Within DD-r²SCAN, Ti on Hf's site in monoclinic HfO2 (P21/c) (net spin 1 μB at charge -1 and 2 μB at charge -2) (remark: the host also self-traps holes; such values missed their lab check) is found to have a vertical optical emission energy, defect to valence band, charge -2 before capture of 4.69 eV.